DFT results

FeSi2 in Cmce, No. 64, temperature: 600, doping: 19 by r2SCAN's bands with HSE06's correction to the gap (with spin-orbit coupling) -> calculated band gap with SOC (negative for band overlap) 1.60 eV
ZnS in P6222, temperature: 600, doping: 20 by r2SCAN's bands with HSE06+D3's correction to the gap (with spin-orbit coupling) -> calculated band gap with SOC (negative for band overlap) 2.89 eV